tetragonal TlHBr₂ in No. 140, under +3% shear between [110] and [001] by GLLB-SC -> me* 0.36 m0
triclinic C₄H₅IN₂O in No. 2, P = 4 GPa by r2SCAN+D3(BJ) (remark: doubtful) -> me* 1.67 m0